crystal; space group; case; method; remark; result; expt.
H-phase Ti2AlN; -; zinc dopant on an aluminum site (Zn_Al), 25% Zn doping; WC; -; near-Fermi-level density of states (DOS, window half-width ≈ 0.4 eV) 0.448 states/eV per atom; -
CoCdAs; P4/nmm; neutral As interstitial, 24-atom cell, from the pure elements; optB88-vdW; doubtful: it includes the strain energy of another functional's geometry; formation energy E_f 3.22 eV; -
IrCu3Al5 (010) surface; Imm2; 19.5 Å slab; DFT-PBE; doubtful: it includes the strain energy of another functional's geometry; surface energy σ 1.14 J/m^2; -
Fe2Ni3; -; film with its surfaces parallel to the (100) planes, ~7 Å slab cut parallel to {211} of the cubic parent structure, with Pd occupying the outermost Fe sites; DFT-PBEsol; -; "mean nearest-neighbor separation 2.424 angstrom; thickness t measured between outermost atomic centres 6.554 angstrom; substituent–host nearest-neighbor distance in the film 2.539 angstrom"; -
rock-salt PbSe; Fm-3m; (001) surface, 9.2 Å film; hybrid DFT (HSE06); -; computed Eg^dir 1.188 eV; bulk PbSe (rocksalt, Fm-3m): smallest direct gap = 0.29 eV (300 K)
Zn3SSe2; P3m1; P substituting for S, 1 in 4; hybrid DFT (HSE06); doubtful; "net spin magnetisation per cell 0.500 μB; maximum spin magnetic moment on a single atom 0.075 μB"; -
B2 MgAu; Pm-3m; -; DFT (r2SCAN); -; unit cell dimension a 3.266 angstrom; a = 3.266 Å (CsCl type (B2))
Ta6CN2; P-31m; fluorine dopant on a nitrogen site (F_N), site fraction 1/6; DFT-PBE; -; near-Fermi-level density of states (DOS, window half-width ≈ 0.4 eV) 0.404 states/eV per atom; -
modderite (cobalt arsenide); -; (001) surface plane, 11.7 Å slab; DFT (LDA); doubtful: it includes the strain energy of another functional's geometry; surface energy σ 1.60 J/m^2; -
In2SeS; P-3m1; sheet, 1 layer; PBEsol+D3; -; computed band gap 1.76 eV; -
Cs3Sr2PbCl9; P-3m1; -; DFT (r2SCAN); -; me* 0.76 mₑ; -
NiZnInBi (11-20) surface; P3m1; 8.6 Å slab; DFT-PBEsol; -; near-Fermi-level density of states (DOS, window half-width ≈ 0.2 eV) 0.603 states/eV per atom; -
W3S5Te; Cm; -; PBE+D3(BJ); -; "unit cell dimension a 5.548 angstrom; unit-cell parameter b 9.605 angstrom; lattice parameter c 6.547 angstrom; density ρ 8.313 g cm⁻³; mean nearest-neighbor separation 2.441 angstrom; cell angle beta (conventional cell) 106.0 degrees"; -
PbSnI4; P2/m; -; GLLB-SC; -; me* 0.35 mₑ; -
Mo4S7Se; P3m1; indium dopant on a molybdenum site (In_Mo) (site 3 of 4), site fraction 1/16; PBE+D3(BJ); -; substitution energy E_sub 5.34 eV; -
trinickel silicide (Ni3Si); P4/mmm; neutral nickel-site vacancy (V_Ni) (site 1 of 2), +2% biaxial strain in the (001) plane, 32-atom supercell; DFT-PBEsol; -; near-Fermi-level density of states (DOS, window half-width ≈ 0.4 eV) 0.555 states/eV per atom; -
Rb4AgFeF8; C2/m; neutral silver antisite on the rubidium site (Ag_Rb) (site 1 of 2), calculated in a cell of 28 atoms; DFT-PBEsol; "not the ground state; doubtful: the moment doesn't fit the electron count, so bands are partly filled on this k-mesh"; computed occupied-unoccupied gap 0.000 eV; -
Hf3Zr2S10; C2/m; atomically thin sheet, 2 ML; r2SCAN+D3(BJ); -; computed Eg^dir 1.494 eV; -
CeSn3 (111) surface; Pm-3m; 8.2 Å slab; MACE-MPA-0 (machine-learned potential); -; surface energy σ 0.67 J/m^2; -
HZO (HfZrO4); Pc; neutral hafnium-site vacancy (V_Hf), calculated in a cell of 24 atoms; DFT-PBEsol; doubtful: the moment doesn't fit the electron count, so bands are partly filled on this k-mesh; "net spin magnetisation per cell 2.777 μB; maximum spin magnetic moment on a single atom 0.458 μB"; -
FeCoPd4; Cm; -; DFT-PBEsol; -; "density ρ 11.05 g cm⁻³; mean nearest-neighbor separation 2.586 angstrom; unit cell dimension a 10.04 angstrom; unit-cell parameter b 2.707 angstrom; lattice parameter c 6.199 angstrom; cell angle beta (conventional cell) 105.4 degrees"; -
YPbPSe; P4/mmm; -; DFT-PBE; -; volume 26.0 Å³/atom; -
LiCuGa2S4; I-42m; neutral Ga vacancy, 32-atom cell, from the pure elements; DFT-PBEsol; -; formation energy E_f 4.34 eV; -
Te2Se (100) surface; C2; 10.8 Å slab; DFT (r2SCAN); -; IP 4.85 eV; -
ScAl3O6; R3; -; hybrid DFT (HSE06); -; computed band gap 7.18 eV; -
WMo3S6Se2; Pmm2; neutral sulfur antisite on the molybdenum site (S_Mo) (next to 2 S and 4 Se), 24 atoms per supercell, pure elements as reference; r2SCAN+D3(BJ); -; formation energy E_f 5.93 eV; -
InTe; C2/m; (010) surface, 6.7 Å film; PBE+D3(BJ); -; IP 4.71 eV; -
tin antimonide (SnSb); P4/mmm; (100) surface plane, 9.3 Å slab; DFT-PBE; -; vacuum work function 4.06 eV; -
SnGe2SeTe2; P3m1; (11-20) surface, 4.2 Å film; HSE06@PBE; -; electron affinity χ 3.76 eV; -
Na2In3SnPb2; Pmmm; -; PET-OMat-S (machine-learned potential); -; incompressibility 32 GPa; -
In2Ga2SSe3; P3m1; neutral gallium-site vacancy (V_Ga) (site 2 of 2), 32 atoms per supercell, pure elements as reference; PET-MAD-S 1.6+D3(BJ) (machine-learned potential); -; formation energy E_f 2.34 eV; -
KRbHg7; P3m1; -; DFT (r2SCAN); -; near-Fermi-level density of states (DOS, window half-width ≈ 0.4 eV) 0.332 states/eV per atom; -